SrMg₂ in Imma
functional: DFT (r2SCAN)
resistivity–mean free path product along the worst axis: 19.9 ×10⁻¹⁶ Ω m²

Co₂Ga₂Sn in P-3m1
functional: DFT (r2SCAN)
resistivity–mean free path product along the worst axis: 16.9 ×10⁻¹⁶ Ω m²